Computed values

HSE06 on r2SCAN geometries run on P-4m2 Si3Ge with 3.8×10²⁰ Tl atoms/cm³ occupying 3.12% of the Ge positions, long-range-ordered alloy, regularly spaced neutral dopants, constrained to the pristine r2SCAN cell, no SO coupling (remark: not checked against measurements) finished: height of the conduction valley at 0.33 of the Γ-to-Z distance above the conduction band minimum in the pristine host = 0.180 eV, doping-induced change in the energy of the electron valley at 0.33 along the Γ→Z line above the conduction band edge = 0.009 eV
r2SCAN run on amorphous mixed oxide of indium, gallium and zinc in the atomic proportions 2:1:2, O atom (bonded to 1 In and 2 Ga; 2.69 Å from the defect) at interstitial H (charge +1; as a hydroxyl; nearest metals Zn at 2.4 Å, Zn at 2.4 Å, In at 2.5 Å, In at 2.6 Å and Ga at 2.7 Å) (remark: not checked against measurements; a learned potential made the glass; without the cell's charged background, about 0.2 eV higher per unit of positive charge; with the core hole its sign may differ) finished: O 1s BE shift (initial state only) vs. mean O BE of the defect-free film = 0.42 eV, defect-induced initial-state shift in the O 1s binding energy of the same atom = 0.13 eV
HSE06 run on beta-silicon nitride (space group P6_3/m, #176), C–C defect pair (C_Si–C_Si), total spin moment of 0 μB in the 0 charge state and 1 μB in the -1 charge state, with a metastable structure in the -1 charge state (remark: one charge is never the lowest (negative U); the pair isn't bound at some charges) finished: total mass-weighted distortion ΔQ (0/-1) = 0.97 amu^½ Å, largest atomic displacement between the 0 and -1 charge states = 0.17 Å
HSE06 run on oxygen vacancy with incorporated nitrogen near the interface between amorphous ZrO2 and the amorphous Al2O3 beneath it, 0.1 Å from interface 1 on the amorphous Al2O3 side (remark: one site in one model; this method missed its lab check) finished: E_t − E_v (+2/0), a-ZrO2 = 1.94 eV, E_t − E_v (0/-1), a-ZrO2 = 2.33 eV